Cu at the (10-11)[1-210] symmetric tilt grain boundary of hcp Ru, substitutional at the most compressed Ru site, one solute per 0.66 nm² by DFT (r2SCAN) (remark: this method missed its lab check) -> segregation energy relative to a substitutional site in bulk Ru (negative = favorable segregation) -0.54 eV